Calculated properties

Compound	Symmetry	Functional	Formation enthalpy [eV atom⁻¹]
Hg5SSeTe3	No. 160	r2SCAN+D3(BJ)-ATM	-0.18
KMgBiCl6	No. 149	r2SCAN	-1.76